Computed values

Ru5Ge (Cmmm)
functional: DFT-r2SCAN
remark: doubtful: it includes the strain energy of another functional's geometry
formation enthalpy: 0.1 eV atom⁻¹

Hf2SiGeO8 (Pmma)
functional: N12
remark: doubtful: it includes the strain energy of another functional's geometry
formation enthalpy: -2.7 eV atom⁻¹

mercury molybdenum fluoride (HgMoF₆) (#225)
functional: DFT-HSE06
remark: doubtful: it includes the strain energy of another functional's geometry
formation enthalpy: -2.2 eV atom⁻¹

magnesium metagermanate (MgGeO₃) (#99)
functional: rev-vdW-DF2
formation enthalpy: -2.1 eV atom⁻¹
measured: MgGeO3 (phase not stated): formation enthalpy = -1208.3 kJ/mol (298 K)

MnFe2Cd (P4/mmm)
functional: DFT-PBEsol
formation enthalpy: 0.4 eV atom⁻¹

YPo (#194)
functional: rev-vdW-DF2
formation enthalpy: -1.0 eV atom⁻¹

tungsten cobalt gallium sulfide (W₄CoGaS₈) (#216)
functional: DFT-PBEsol
formation enthalpy: -0.6 eV atom⁻¹

Cr-Mo compound Cr₃Mo₅ (#229)
functional: DFT-r2SCAN
formation enthalpy: 0.2 eV atom⁻¹

zinc lead titanium nitride (ZnPbTi₄N₂) (#187)
functional: rev-vdW-DF2
remark: doubtful: it includes the strain energy of another functional's geometry
formation enthalpy: -1.1 eV atom⁻¹

La-Rh-Ag-In compound La₄RhAg₂In (#166)
functional: rMS-RPBEl
remark: doubtful: it includes the strain energy of another functional's geometry
formation enthalpy: -0.5 eV atom⁻¹

Li2GeSe3 (Cc)
functional: PET-OMAD-S (machine-learned potential)
formation enthalpy: -0.8 eV atom⁻¹

Sc₄AsS₃ (#139)
functional: DFT-r2SCAN
formation enthalpy: -2.0 eV atom⁻¹

Pt-Cu-Ag compound Pt₂Cu₃Ag₂ (#160)
functional: PET-OMAD-S (machine-learned potential)
formation enthalpy: 0.0 eV atom⁻¹

Ir-Pt compound IrPt (#221)
functional: rev-vdW-DF2
remark: doubtful: it includes the strain energy of another functional's geometry
formation enthalpy: 0.4 eV atom⁻¹

AsSb2S4 (R-3m)
functional: r2SCAN+rVV10
formation enthalpy: -0.1 eV atom⁻¹

Rh4CuNiAl6 (C2/m)
functional: DFT-HSE06
formation enthalpy: -1.0 eV atom⁻¹

sodium copper lanthanum phosphide (NaCu₂LaP₂) (#164)
functional: TM
remark: doubtful: it includes the strain energy of another functional's geometry
formation enthalpy: -0.7 eV atom⁻¹

ordered Hg₀.₆Cd₀.₄S (#160)
functional: MACE-MPA-0+D3(BJ) (machine-learned potential)
formation enthalpy: -0.4 eV atom⁻¹

RhK₃ClF₅ (#8)
functional: r2SCAN+SOC
formation enthalpy: -2.4 eV atom⁻¹

In2SnI6 (R3)
functional: DFT (LDA)
remark: doubtful: it includes the strain energy of another functional's geometry
formation enthalpy: -0.8 eV atom⁻¹

AlBaTe₂F (#123)
functional: RPA@r2SCAN
formation enthalpy: -1.7 eV atom⁻¹

platinum zinc silicide (Pt₂ZnSi₂) (#12)
functional: revTPSS
remark: doubtful: it includes the strain energy of another functional's geometry
formation enthalpy: -0.5 eV atom⁻¹

lead zinc sulfide (Pb₃ZnS₄) (#123)
functional: PET-MAD-S 1.6 (machine-learned potential)
formation enthalpy: -0.6 eV atom⁻¹

CaSiH₆ (#148)
functional: DFT-PBEsol
formation enthalpy: -0.2 eV atom⁻¹